First-principles data

Compound & Space group & Method & Shear modulus [GPa] & E-modulus [GPa] & experiment \\
\hline
Cu2ZnSiSe2S2 & Pc & r2SCAN & 35 & 91 & - \\
RbSH & P21/m & r2SCAN & 6 & 15 & - \\
ErNiRu & Imma, #74 & r2SCAN & 53 & 144 & - \\
Ni$_{2}$O$_{9}$V$_{4}$ & Cc, #9 & r2SCAN & 80 & 213 & - \\
BrLaPt & P2$_{1}$3, #198 & r2SCAN & 7 & 19 & - \\
N$_{3}$NbSr$_{2}$ & C2/c, #15 & r²SCAN+rVV10 & 42 & 107 & - \\
CuGeSr & P$\bar{6}$m2, #187 & r2SCAN & 27 & 71 & - \\
C$_{2}$SSc$_{4}$ & R$\bar{3}$m, #166 & r2SCAN & 63 & 155 & - \\
LiSnBr3 & R3c & r2SCAN & 5 & 13 & - \\
Al$_{8}$Co$_{5}$ & I$\bar{4}$3m, #217 & r2SCAN & 70 & 183 & - \\
Nb$_{3}$Ta$_{4}$ & R$\bar{3}$m, #166 & r²SCAN+D4 & 54 & 147 & - \\
KYGeS4 & P21, No. 4 & r2SCAN & 16 & 39 & - \\
Ga$_{2}$Mg$_{2}$S$_{3}$Se$_{2}$ & P1, #1 & r2SCAN & 21 & 55 & - \\
DyO$_{6}$SbTi & P312, #149 & r2SCAN & 77 & 201 & - \\
Co5Ga & P-62m & r2SCAN & 89 & 233 & - \\
LiO$_{4}$SiV & Pnma, #62 & r²SCAN+U & 78 & 197 & - \\
spinel N$_{4}$Sn$_{3}$ & - & r2SCAN & 107 & 270 & shear modulus = 64 GPa (γ, spinel, nanoindentation) \\
In$_{2}$O$_{6}$Te & P321, #150 & r2SCAN & 68 & 180 & - \\
Al$_{4}$As$_{4}$CdS & Imm2, #44 & r2SCAN & 38 & 97 & - \\
C$_{4}$Hf$_{3}$Ta & R$\bar{3}$m, #166 & r2SCAN & 213 & 504 & - \\
B$_{6}$Ta$_{3}$V$_{2}$ & Cmmm, #65 & r2SCAN & 234 & 557 & - \\
In$_{5}$MgO$_{8}$ & F$\bar{4}$3m, #216 & r2SCAN & 52 & 140 & - \\
B$_{4}$Mn$_{2}$Nb & Immm, #71 & r2SCAN & 212 & 497 & - \\
B2 YAu & Pm-3m & r²SCAN+rVV10 & 36 & 97 & - \\
Cd$_{3}$S$_{2}$Te & Cc, #9 & r2SCAN & 16 & 44 & - \\
TlMnF4 & C2/c & r²SCAN+U & 16 & 42 & - \\
In$_{4}$Mg$_{4}$Nd$_{3}$ & Immm, #71 & r²SCAN+rVV10 & 39 & 95 & - \\
AgNiY$_{4}$ & F$\bar{4}$3m, #216 & r2SCAN & 25 & 65 & - \\
Y2CuSn6 & Cmmm & r2SCAN & 39 & 97 & - \\
Cu$_{3}$TiZn & Cmcm, #63 & r2SCAN & 49 & 133 & - \\
ordered Mg$_{1.5}$Zn$_{0.5}$Au & P$\bar{3}$m1, #164 & r2SCAN & 29 & 77 & - \\
CaY2Te4 & P2/m & r²SCAN+rVV10 & 25 & 60 & - \\